Calculations on an O vacancy in the interfacial region of orthorhombic HfO₂(100) on amorphous Al₂O₃ (1.3 Å into the amorphous Al2O3 from interface 1, at a site bonded to 3 Al) with HISS (remark: one site in one model; includes a wider rearrangement of the stack; not converged with the cell's size; a lower structure may be missing; the same calculation in HSE06 missed its lab check) yield a trap level Et(+2/0) referenced to EV of orthorhombic HfO₂ of 4.62 eV.
Calculations on a V_O–2H complex near the o-HfO₂(100)/a-SiO₂ interface (0.3 Å into the orthorhombic HfO2 from interface 1) with HISS (remark: one site in one model; the passivant doesn't stay bonded at the defect; includes a wider rearrangement of the stack; its depth differs with its charge; the same calculation in HSE06 missed its lab check) yield a trap level Et(+4/+2) referenced to EV of orthorhombic HfO₂ of 3.54 eV.